crystal & symmetry & system & method & remark & result \\
\hline
the reaction Ru(acac)2(CO)2* + O* → Ru(acac)2(CO)* + CO2* on Ru(10-11) & - & acac: acetylacetonate & rev-vdW-DF2 & this method puts whole depositions too far uphill & surface reaction energy ΔE, each adsorbate in its own cell 0.31 eV \\
hydroxylated α-Al2O3(0001), with 15.3 bridging OH per nm² & - & band of the symmetric Si-C stretch of CH3 bonded to Si (one mode per cell) at the reacting site after the step O-H* + SiMe3Cl → O-SiMe3* + HCl, 1.4 nm² cell & rev-vdW-DF2 & not checked against measurements; the product may have lower forms; less sure, as it couples to atoms that were held & IR intensity per cell from the dynamic dipole normal to the surface 39 km/mol \\
clean GaAs (110) facet & - & reaction AsH3(g) → AsH2* + H* (dissociative adsorption; AsH2 goes to the Ga atom and H to the P atom) at two bonded surface atoms (bare Ga and bare P), surface supercell of 1.35 nm² & ωB97M-V//r²SCAN+rVV10 & not checked against measurements & ΔE$_{ads}$ before reaction (negative if bound) -0.68 eV; reaction energy from separated reactants to product 0.32 eV; energy of the product at the best site found, relative to the separated reactants -1.12 eV \\
layer of (100)-oriented o-Hf$_{0.5}$Zr$_{0.5}$O$_{2}$ with an amorphous SiO$_{2}$ underlayer & - & Hf atom (bonded to 1 H at 1.96 Å and 6 O at 1.97 to 2.80 Å; bonded to the added H; 1.3 Å into the orthorhombic Hf0.5Zr0.5O2 from the interface) at an O vacancy with added 2 H (charge 0; 0.3 Å into the amorphous SiO2 from the interface) in a stack & r²SCAN ΔSCF on HSE06 geometries & atoms' shifts narrowly missed their lab check; one small model of the interface; the alloy is an ordered stand-in; atoms move off their sites; the frozen core made Hf's shifts 21% too large in test molecules & E$_{B}$(Hf 4f, with defect) − E$_{B}$(Hf 4f, same atom without defect) -0.19 eV \\
decomposition of AlCl3* to AlCl2* + Cl* over Al/Sc-terminated Al3Sc(111) in the presence of preadsorbed atomic iodine (5.2 atoms/nm²) & - & periodic surface cell of 1.16 square nanometres & rev-vdW-DF2 & this method missed its lab check on clean surfaces' barriers; the saddle has no imaginary mode on a rigid slab; the layer rearranges into a higher form than its reference, and a lower one may exist; any barrier to entering the layer is left out & transition-state energy referenced to the vapour-phase reactant -0.64 eV \\
zinc-blende CdS & F-43m & interstitial Ag, in the growth that favours it most, with chemical potentials relative to the elements of 0 eV for Ag & r²SCAN with HSE06 band edges + a hydrogenic model with r²SCAN's band mass & a lower state may be missing; not checked against measurements & defect formation energy of the 0 charge state for E$_{F}$ at the valence band edge 1.73 eV \\
model 4 of the polar SiO$_{2}$/4H-SiC interfaces & - & C atom (bonded to 1 C at 1.52 Å and 3 Si at 1.96 to 2.01 Å; 1.6 Å from the defect's centre; 1.3 Å into the 4H-SiC from the interface at the Si face (0001) of 4H-SiC) at a regular C-C bond with added F (charge +1; 0.2 Å into the 4H-SiC from the interface at the Si face (0001) of 4H-SiC) in a stack & HSE06 ΔSCF & atoms' shifts narrowly missed their lab check; one small model of the interface; the passivant doesn't stay bonded at the defect; a bond of the stack has broken; the named bond stays whole, and another breaks & E$_{B}$(C 1s, with defect) − E$_{B}$(C 1s, same atom without defect) 1.02 eV \\
germanium-I & - & substitutional N impurity complexed with a substitutional Si impurity, Cs-symmetric defect with net charge -1, using measured cell parameters & DFT-r2SCAN & - & length of the N–Si bond at the defect center in a supercell of 64 lattice sites with single-k-point sampling 1.772 Å; net spin magnetic moment 0 Bohr magnetons \\
Ni$_{3}$Si (trinickel silicide) & Pm$\bar{3}$m, #221 & Ir dopant on a Ni site & PBEsol on r²SCAN geometries & not checked against measurements & dissolution energy of Ir with elemental bulk Ir and Ni as reference states 0.51 eV \\
gaseous tert-butylamine (tBuNH2) & - & C atom (bonded to 3 H and C; one of 3 alike), in the isolated-molecule limit & CCSD(T) with a fixed core hole on r²SCAN+rVV10 geometries & - & ΔE$_{B}$(C 1s) relative to C bound to 4 H in CH$_{4}$(g) -0.47 eV \\
GaAs (gallium arsenide) & F$\bar{4}$3m, #216 & Be on Ga's site at the As core of the perfect 60° dislocation, Burgers vector 1/2⟨110⟩, line along ⟨110⟩, glide plane (111), core structure: glide set, with a 5/7 ring and a single period, one defect per 16.0 Å of line & DFT-r2SCAN & - & nearest-neighbor distance of Be in bulk, q = -1 2.29 Å; Lowdin charge of Be, bulk defect in charge state -1 1.36 e \\
hydroxylated MgO(111) surface (13.1 bridging OH/nm²) & - & band of the bend of OH bonded to Hf and three Mg (one mode per cell) at the reacting site after the step O-H* + Hf(NMe2)4 → O-Hf(NMe2)3* + HNMe2, simulation cell of 0.9 nm² & DFT-PBEsol & not checked against measurements; the product may have lower forms & IR intensity per cell from the dynamic dipole normal to the surface 46 km/mol \\